Calculated properties

compound	system	theory	remark	Cu 2p3/2 binding energy (referenced to the Fermi level, calibrated to one measured line) [eV]	XPS chemical shift of Cu 2p3/2 from the substrate component [eV]	initial-state term of ΔE_B(Cu 2p3/2) relative to the substrate line [eV]	ΔBE_final(Cu 2p3/2) vs. substrate peak [eV]
pristine copper (111) substrate	surface Cu atom (bonded to 9 Cu, and to Br of the adsorbate; level with the adsorbate-free surface's top heavy atom; one of 4 alike) beside intact adsorbed HfBr4, θ = 1.14 nm⁻²	r2SCAN ΔSCF on r2SCAN+rVV10 geometries	its lab check passed, but had no case like this	932.63	-0.17	-0.33	0.16